Formula & Symmetry & Theory & Result \\
\hline
CoFe$_2$In$_3$AlO$_{10}$ & R3m & r²SCAN+U & E-modulus 187 GPa \\
BaLa$_3$Y$_2$ScHfO$_{12}$ & P1 & r2SCAN & E-modulus 189 GPa \\
Cu$_3$GaIr$_4$Os$_2$Ta$_2$S$_{16}$ & I$\bar{4}$2m & HSE06 & E-modulus 123 GPa; elastic shear modulus 46 GPa; bulk modulus B 120 GPa \\
B46C13 & P1 & r2SCAN & E-modulus 523 GPa \\